Calculated properties

| compound | symmetry | case | theory | result |
|---|---|---|---|---|
| BaPtZn | P63/mmc | - | SevenNet-l3i5 (machine-learned potential) | lowest zone-center optical phonon frequency (negative if imaginary) 43.58 1/cm |
| Ca-Cu-Sn compound CaCu2Sn2 | C2/m, monoclinic | -1.5% uniaxial strain along [001] | r²SCAN | near-Fermi-level density of states (DOS, window half-width ≈ 0.2 eV) 0.362 states/eV per atom; strain energy Es 1.430 meV/atom; σ (uniaxial, tension positive) -1.445 GPa |